| formula | symmetry | system | method | remark | defect formation enthalpy with the Fermi energy at midgap [eV] |
|---|---|---|---|---|---|
| TiSnO4 | I41md | Sn vacancy, in the growth that favours it most | r2SCAN with HSE06 band edges | further charges may be stable | 4.52 |